Computed values

KY3Ag2Se6 (space group C2/m) by r2SCAN+rVV10 → hole effective mass along b 0.25 m₀, hole effective mass at 7° from the normal to the ab plane 0.49 m₀, m* of holes at 7° from the a-axis 2.2 m₀